CdSb2H4F16 (P-1) / hybrid DFT (HSE06) / theoretical band gap 6.98 eV
Na2Ca3US6 (C2/m) / hybrid DFT (HSE06) / theoretical band gap 2.79 eV
ThFe2Al10 (Cmcm) / DFT (r2SCAN) / theoretical band gap 0.00 eV
trigonal ZnPtAsO6 (P-31c, No. 163) / hybrid DFT (HSE06) / theoretical band gap 0.00 eV
C14H17N5 (P-1) / hybrid DFT (HSE06) / theoretical band gap 3.65 eV
triclinic RaAuF6 (P-1, No. 2) / hybrid DFT (HSE06) / theoretical band gap 2.61 eV
orthorhombic Ca5YMg4 (Pmmm, No. 47) / DFT (r2SCAN) / theoretical band gap 0.00 eV
orthorhombic ordered Ta1.5Nb1.5Ru (Immm, No. 71) / DFT (r2SCAN) / theoretical band gap 0.00 eV
YIr2GaSi (P4/nmm) / hybrid DFT (HSE06) / theoretical band gap 0.00 eV
tetragonal Mg2Pt (I4/mcm, No. 140) / DFT (r2SCAN) / theoretical band gap 0.00 eV
monoclinic RbTcH2Br8 (C2/m, No. 12) / hybrid DFT (HSE06) / theoretical band gap 0.00 eV
Rb3Bi2Cl6F3 (P-3m1) / hybrid DFT (HSE06) / theoretical band gap 4.15 eV